formula	symmetry	case	functional	remark	result
rhombohedral Mo4NbTa2Ti	R-3m	(11-20) slab, film thickness 6.8 Å	MACE-MPA-0 (machine-learned potential)	-	surface energy 2.57 J/m2
rhombohedral BiSc2S	R-3m	As_{Bi} center, sublattice concentration 1/7	r2SCAN+rVV10+SOC	-	density of states within about 0.4 eV of the Fermi level 0.471 states/eV per atom
Ba2FeNbO6	P4/mmm	-	DFT-PBEsol	not the ground state	density of states within about 0.4 eV of the Fermi level 0.233 states/eV per atom; spin polarisation near the Fermi level -35.42 %; largest spin moment on one atom 3.202 μB
orthorhombic TiScN	Pnma	(010) slab, film thickness 9.4 Å	MS-PBEl	-	density of states within about 0.2 eV of the Fermi level 0.803 states/eV per atom
tetragonal CuPt3	P4/mmm	(110) slab, film thickness 3.9 Å	DFT-r2SCAN	-	mean distance to the nearest neighbour 2.632 Å; distance between the film's outermost nuclei 1.923 Å; shortest distance between two atoms 2.604 Å
tetragonal AlMoTi2	P4/mmm	(110) slab, film thickness 9.1 Å	rev-vdW-DF2	doubtful: it includes the strain energy of another functional's geometry	surface energy 2.32 J/m2
cubic SnZn6O8	Fm-3m	-	DFT (LDA)	doubtful: it includes the strain energy of another functional's geometry	energy of formation -1.60 eV/atom
KTlO2	R-3m	(11-20) surface, 6.9 Å film	HISS	-	electron affinity 2.44 eV
orthorhombic CuAuBa2	Amm2	(010) slab, film thickness 9.1 Å	AM05	-	work function 1.38 eV
tetragonal AlInAg2Pd2Zr2	P-4m2	Al_{Zr} (q = 0) center (14-fold site), cell size N_atoms = 32	DFT-r2SCAN	-	density of states within about 0.4 eV of the Fermi level 0.428 states/eV per atom
tetragonal InRuSc	I4mm	(110) slab, film thickness 4.7 Å	DFT-r2SCAN	-	surface energy 1.46 J/m2
hexagonal diuranium trinitride	-	(0001) slab, film thickness 5.7 Å	DFT-r2SCAN	-	work function 4.02 eV
orthorhombic AlCu3Co2Ni6	Immm	-	DFT-PBEsol	-	energy of formation -0.08 eV/atom
Na2TlInS4	P2/m	Hg substituting for Tl, 1 in 4	DFT-r2SCAN	-	net spin moment of the cell 1 μB; largest spin moment on one atom 0.168 μB
Mn4Co8SiGe3	Pm-3m	-	DFT-PBEsol	-	density 8.722 g/cm³; mean distance to the nearest neighbour 2.422 Å; lattice constant a 5.630 Å; mean distance from Si to its 8 nearest neighbours 2.407 Å; mean distance from Ge to its 8 nearest neighbours 2.448 Å
tetragonal RhFeBaP2	I-4m2	-	DFT-PBEsol	-	density of states within about 0.2 eV of the Fermi level 0.444 states/eV per atom; shear modulus (Hill average) 59.20 GPa; Young's modulus (Hill average) 148.2 GPa; elastic constant C11 208.5 GPa; elastic constant C12 77.36 GPa; elastic constant C13 57.37 GPa